1. gallium nitride GaN, germanium–nitrogen defect pair (Ge_Ga–Nᵢ), charge +1, spin 1/2, about C1 symmetry, nucleus: Ga with 4 N at 1.91 to 1.94 Å, 2.64 Å from the atom with the most spin: HSE06 (remark: the isotropic part lacks core polarization) ⁶⁹Ga isotropic hyperfine coupling 84.4 MHz, b(⁶⁹Ga) (axial hf term, A∥ = a + 2b) 13.3 MHz